| compound | symmetry | system | functional | result |
|---|---|---|---|---|
| ordered CdSe0.5S0.5 | No. 115 | - | DFT-PBE | highest zone-centre vibration of the computed cell 253.4 cm⁻¹; energy of mixing from CdSe and CdS in the F-43m structure 6.019 meV/atom |
| rhombohedral K2Sn2O3 | No. 166 | - | DFT-r2SCAN | highest zone-centre vibration of the computed cell 720.0 cm⁻¹ |
| ordered Al0.5Ga0.5P | No. 115 | - | PBE+D4 | highest zone-centre vibration of the computed cell 443.9 cm⁻¹; energy of mixing from GaP and AlP in the F-43m structure 3.740 meV/atom |
| Cd4Zn2Te5S | P1 | - | DFT-r2SCAN | highest zone-centre vibration of the computed cell 269.9 cm⁻¹; energy of mixing from Cd2ZnTe3 and Cd2ZnS3 in the C2 structure 18.77 meV/atom |
| Ca1 Ga1 O6 Sr1 Ta1 | No. 82 | - | SevenNet-0 (machine-learned potential) | highest zone-centre vibration of the computed cell 804.5 cm⁻¹ |
| Si3Ge5 | P-43m | - | MACE-MPA-0 (machine-learned potential) | highest zone-centre vibration of the computed cell 332.5 cm⁻¹; energy of mixing from Ge and Si in the Fd-3m structure 16.76 meV/atom |
| MoW3Te8 | - | sheet | Stillinger-Weber (force field) | highest zone-centre vibration of the computed cell 304.1 cm⁻¹ |
| Ge1 S1 | - | freestanding sheet | MACE-MPA-0 (machine-learned potential) | highest zone-centre vibration of the computed cell 303.4 cm⁻¹ |
| Y4As2S3 | P-6m2 | - | optB88-vdW | highest zone-centre vibration of the computed cell 371.6 cm⁻¹ |
| Cs1 F6 Rb1 Zr1 | No. 156 | - | DFT-r2SCAN | highest zone-centre vibration of the computed cell 573.6 cm⁻¹; energy of mixing from Cs2ZrF6 and Rb2ZrF6 in the P-3m1 structure 6.186 meV/atom |
| ordered CaInSb0.5As0.5 | No. 6 | - | PET-OMAD-S (machine-learned potential) | highest zone-centre vibration of the computed cell 202.6 cm⁻¹ |
| Ge1 O2 | No. 141 | - | DFT-PBEsol | highest zone-centre vibration of the computed cell 797.7 cm⁻¹ |
| Al4 La3 O12 Y1 | No. 229 | - | DFT-r2SCAN | highest zone-centre vibration of the computed cell 765.1 cm⁻¹ |
| diamond (C) | - | - | PET-OMat-S (machine-learned potential) | highest zone-centre vibration of the computed cell 1244 cm⁻¹ |
| ordered CdSe0.75Te0.25 | No. 25 | - | PET-OMat-S (machine-learned potential) | highest zone-centre vibration of the computed cell 173.5 cm⁻¹ |
| S16 Si4 Sn1 Ti3 | No. 119 | - | PET-MAD-S 1.6+D3(BJ) (machine-learned potential) | highest zone-centre vibration of the computed cell 597.1 cm⁻¹ |
| Mo1 O3 | No. 129 | - | SevenNet-0 (machine-learned potential) | highest zone-centre vibration of the computed cell 923.1 cm⁻¹ |
| HfZrSn2S8 | C222 | - | PET-OMat-S (machine-learned potential) | highest zone-centre vibration of the computed cell 378.4 cm⁻¹ |
| ordered Sc0.5Al0.5N | No. 123 | - | DFT-PBEsol | highest zone-centre vibration of the computed cell 630.4 cm⁻¹; energy of mixing from ScN and AlN in the Fm-3m structure 190.7 meV/atom |
| NaBaBi | P-62m | - | SevenNet-l3i5 (machine-learned potential) | highest zone-centre vibration of the computed cell 133.9 cm⁻¹ |
| zincblende CdS | No. 216 | - | PET-MAD-S 1.6 (machine-learned potential) | highest zone-centre vibration of the computed cell 290.4 cm⁻¹ |
| SnGe2SiO8 | Pm | - | rigid-ion Morse (force field) | highest zone-centre vibration of the computed cell 956.9 cm⁻¹ |
| ordered Hf0.25Zr0.5Ti0.25O2 | No. 82 | - | DFT-PBEsol | highest zone-centre vibration of the computed cell 730.3 cm⁻¹ |
| Cu2 O8 S1 Se1 | No. 38 | - | MACE-MPA-0 (machine-learned potential) | highest zone-centre vibration of the computed cell 982.4 cm⁻¹ |
| ordered Na0.5Li0.5H2N | No. 43 | - | DFT-PBEsol | highest zone-centre vibration of the computed cell 3386 cm⁻¹ |
| Ca6 O2 Pb1 Sn1 | No. 225 | - | DFT (LDA) | highest zone-centre vibration of the computed cell 365.9 cm⁻¹; energy of mixing from Ca3PbO and Ca3SnO in the Pm-3m structure 0.229 meV/atom |
| Mg1 O4 Pb3 | No. 107 | - | rev-vdW-DF2 | highest zone-centre vibration of the computed cell 527.6 cm⁻¹ |
| In2Si2O7 | C2/m | - | DFT-PBEsol | highest zone-centre vibration of the computed cell 1131 cm⁻¹ |
| ordered Hf0.5Ti0.5O2 | No. 109 | - | DFT-PBEsol | highest zone-centre vibration of the computed cell 805.2 cm⁻¹; energy of mixing from TiO2 and HfO2 in the P42/mnm structure 19.09 meV/atom |
| Sr2HfTiO6 | I4/m | - | MACE-MPA-0 (machine-learned potential) | highest zone-centre vibration of the computed cell 795.3 cm⁻¹ |
| ordered In0.75Al0.25P | No. 38 | - | DFT-r2SCAN | highest zone-centre vibration of the computed cell 393.2 cm⁻¹ |
| Al1 In1 N7 Sc4 Y1 | No. 44 | - | PET-OMat-S (machine-learned potential) | highest zone-centre vibration of the computed cell 665.0 cm⁻¹ |